C11H13NO4 (P-1, triclinic) was studied in r2SCAN with spin–orbit coupling, where its valence spin splitting equals 0.00 meV, its valence spin splitting coefficient α equals 0.00 eV Å, its conduction spin splitting equals 0.00 meV and its conduction spin splitting coefficient α equals 0.00 eV Å.
Al4 Ga5 Zn1 (I4, tetragonal) was studied in DFT-r2SCAN, where its plasma frequency equals 7.07 eV, its rms Fermi velocity equals 9.69 ×10⁵ m/s, its resistivity times mean free path equals 10.2 ×10⁻¹⁶ Ω m², its lowest plasma frequency equals 6.91 eV, its highest plasma frequency equals 7.38 eV and its resistivity times mean free path along best axis equals 9.42 ×10⁻¹⁶ Ω m².
Within r2SCAN+rVV10, Ag1 Am1 Ba1 S3 (C2/m, monoclinic) is found to have a band centre from the Fermi level (filled shells, Am 5f) of -0.81 eV, an electrons per atom (filled shells, S 3p) of 4.9 and a band centre from the Fermi level (filled shells, S 3p) of -2.71 eV.
LaMgAg2 (Fm-3m) was studied in DFT-r2SCAN, where its nearest neighbours (La–Ag) equals 3.13 Å and its nearest neighbours (Mg–Ag) equals 3.13 Å.
Within DFT-r2SCAN, Ag1 O2 Y1 (Pnma, orthorhombic) is found to have an electron mass (along c) of 0.68 m_e, an electron mass (along a) of 1.1 m_e and an electron mass (along b) of 1.1 m_e.
Within DFT-r2SCAN, TaNbAu4 (Cmmm) is found to have a volume of 17.4 Å³ per atom.
Within DFT-r2SCAN, Al1 Y1 Zn1 (C2/m, monoclinic) is found to have a volume of 20.4 Å³ per atom.
Within DFT-r2SCAN, MgZrIrIn (F-43m) is found to have a shear modulus of 54.5 GPa, a Young's modulus of 145 GPa, a Poisson ratio of 0.33, a density of 9.78 g/cm³, a hydrostatic bulk modulus of 140 GPa and a universal anisotropy index of 2.9.
La1 Se1 Sr1 Te1 (R3m, rhombohedral) was studied in r2SCAN+rVV10, where its interband ε2 (0.5 eV) equals 7.2, its interband ε2 (0.75 eV) equals 10, its interband ε2 (1 eV) equals 3.3, its interband ε2 (1.25 eV) equals 1.7, its interband ε2 (1.5 eV) equals 1.6 and its interband ε2 (2 eV) equals 1.4.
Within r2SCAN+U, Bi2 Mn1 O6 Zn1 (R3, rhombohedral) is found to have a bulk over shear modulus of 3.27, a longitudinal sound speed of 4.33 km/s, a transverse sound speed of 2.02 km/s, a mean sound speed of 2.27 km/s, a Debye temperature of 295 K and a minimum lattice thermal conductivity of 0.88 W/(m K).
Within DFT-r2SCAN, Al7 La1 Zn5 (Imm2, orthorhombic) is found to have a plasma frequency of 5.94 eV, a rms Fermi velocity of 7.81 ×10⁵ m/s, a resistivity times mean free path of 11.8 ×10⁻¹⁶ Ω m², a lowest plasma frequency of 5.83 eV, a highest plasma frequency of 6.11 eV and a resistivity times mean free path along best axis of 11.3 ×10⁻¹⁶ Ω m².
Within DFT-r2SCAN, C1 In1 Rh3 (Pm-3m, cubic) is found to have a permittivity at 633 nm (ε1) of -1.7 and a permittivity at 633 nm (ε2) of 25.